DFT results

formula; system; method; substitution energy [eV]
shandite (Ni3Pb2S2); Cd substituting for Pb (8-fold site), 1 in 8; r²SCAN; 0.00